Computed values

According to DLPNO-CCSD(T)/CBS//B3LYP-D4 plus ωB97M-V/SMD solvation, the aqueous reaction S(O)2(OH)(OOH) + SiH2(OH)(PH2) → H2SO4 + SiH2(OH)(OPH2) (undissociated molecules at 1 mol/L in pure water, no explicit solvent) (remark: checked against only a few measurements) has a ΔG of reaction (25 °C) of -424.2 kJ mol⁻¹.